- ZnPb$_3$O$_4$ (P4mm), on the lattice of ZnSn3O4: PBE+D3(BJ) average nearest-neighbor distance 2.184 angstrom, average nearest-neighbor distance at the 4-coordinate Pb site 2.307 angstrom
- AuSn$_4$ (Ccce), +2.4% uniaxial strain along [001], other dimensions held: DFT-LDA (remark: doubtful) elastic strain energy 4.706 meV per atom